DFT results

* two-step (AB) thermal ALD of Ru on single-crystal Ru(0001), A = RuCl4, B = (CH3)2NNH2, doses: 10 Pa for 2 s then 100 Pa for 10 s, with 5 s purges: a mean-field microkinetic model on optB88-vdW//rev-vdW-DF2 (worse than guessing on published processes) (remark: this model missed its lab check; no growth of Ru; that may be false, as this functional puts deposition too far uphill) net growth per cycle of ruthenium at a deposition temperature of 100 °C 0.00 atoms/nm²
* freestanding (111)-oriented Hf0.5Zr0.5O2 thin film 5 cation layers thick, cut from the ferroelectric orthorhombic Pca2_1 phase, polar axis c, Hf and Zr in alternate planes, at +3% biaxial strain, with 1 × (OH⁻ added on the positive face and H⁺ added on the negative face) per 48 Å² cell: r2SCAN+rVV10 (remark: not checked against measurements) average cation–OH bond length for 2-fold coordinated OH on the positive polar surface 2.22 angstrom, Bader charge averaged over OH species bonded to 2 cations at the surface with positive bound charge -0.69 e